r²SCAN predicts that hydrogen interstitial (H_i) in amorphous In-Ge oxide with In:Ge = 5:1 (charge -1, as a hydroxyl whose O is bonded to In at 2.12 Å, In at 2.16 Å, In at 2.48 Å, with the next O 1.68 Å from H) (remark: a learned potential made the glass; this method's wavenumbers just missed their lab check) has an O-H stretching mode frequency (harmonic) of 3182 cm^-1, a d(O–H) of 0.991 angstrom and a Bader charge of the hydrogen atom of 0.61 e.